Simulation summary

At the r2SCAN shifted to the HSE06 gap level, KTl2PuF6 [C2/m] shows a calculated onset above band gap of 0.92 eV, an onset of direct absorption at 10 per μm of 6.78 eV, a direct absorption at 589 nm of 0.00 per μm and an efficiency of an ideal solar cell 0.5 μm thick by direct absorption of 7.4 %.
At the r2SCAN shifted to the HSE06 gap level, LaCuZr₂N₄ [#63] shows a calculated onset above band gap of 0.07 eV, an onset of direct absorption at 10 per μm of 1.74 eV, a direct absorption at 589 nm of 7.9 per μm and an efficiency of an ideal solar cell 0.5 μm thick by direct absorption of 26.7 %.
At the r2SCAN+rVV10 shifted to the HSE06 gap level, KAuCl4 [P21/c] shows a calculated onset above band gap of 0.44 eV, an onset of direct absorption at 10 per μm of 3.40 eV, a direct absorption at 589 nm of 0.00 per μm and an efficiency of an ideal solar cell 0.5 μm thick by direct absorption of 4.6 %.
According to r2SCAN+U+rVV10 shifted to the HSE06 gap, Ti₃OCl₇ [#8] has a calculated onset above band gap of 0.19 eV, an onset of direct absorption at 10 per μm of 4.34 eV, a direct absorption at 589 nm of 0.00 per μm and an efficiency of an ideal solar cell 0.5 μm thick by direct absorption of 7.6 %.
According to r2SCAN shifted to the HSE06 gap, PmBiO₄ [#15] (remark: 4f levels left out) has a calculated onset above band gap of 0.16 eV, an onset of direct absorption at 10 per μm of 3.12 eV, a direct absorption at 589 nm of 0.00 per μm and an efficiency of an ideal solar cell 0.5 μm thick by direct absorption of 12.8 %.
According to r2SCAN+rVV10 shifted to the HSE06 gap, Ba₄TiAs₄ [#137] has a calculated onset above band gap of 0.12 eV, an onset of direct absorption at 10 per μm of 1.77 eV, a direct absorption at 589 nm of 19 per μm and an efficiency of an ideal solar cell 0.5 μm thick by direct absorption of 29.2 %.
According to r2SCAN shifted to the HSE06 gap, Eu2SiS4 [P21] has a calculated onset above band gap of 0.04 eV, an onset of direct absorption at 10 per μm of 3.14 eV, a direct absorption at 589 nm of 0.48 per μm and an efficiency of an ideal solar cell 0.5 μm thick by direct absorption of 19.8 %.
According to r2SCAN+rVV10 shifted to the HSE06 gap, arsenic monosulfide (AsS) [#19] has a calculated onset above band gap of 0.11 eV, an onset of direct absorption at 10 per μm of 2.84 eV, a direct absorption at 589 nm of 0.00 per μm and an efficiency of an ideal solar cell 0.5 μm thick by direct absorption of 11.4 %.
According to r2SCAN shifted to the HSE06 gap + SOC, Sr₂BiBr [#166] has a calculated onset above band gap of 0.28 eV, an onset of direct absorption at 10 per μm of 1.76 eV, a direct absorption at 589 nm of 14 per μm and an efficiency of an ideal solar cell 0.5 μm thick by direct absorption of 18.5 %.
At the r2SCAN shifted to the HSE06 gap level, K₂Zn₃RuF₁₂ [#166] shows a calculated onset above band gap of 0.03 eV, an onset of direct absorption at 10 per μm of 4.98 eV, a direct absorption at 589 nm of 0.00 per μm and an efficiency of an ideal solar cell 0.5 μm thick by direct absorption of 2.0 %.
According to r2SCAN shifted to the HSE06 gap, BaMgAsF [#129] has a calculated onset above band gap of 0.79 eV, an onset of direct absorption at 10 per μm of 3.52 eV, a direct absorption at 589 nm of 0.00 per μm and an efficiency of an ideal solar cell 0.5 μm thick by direct absorption of 4.7 %.
At the r2SCAN+rVV10 shifted to the HSE06 gap level, SrCa2Sb2 [P-3m1] shows a calculated onset above band gap of 0.70 eV, an onset of direct absorption at 10 per μm of 2.51 eV, a direct absorption at 589 nm of 0.00 per μm and an efficiency of an ideal solar cell 0.5 μm thick by direct absorption of 9.2 %.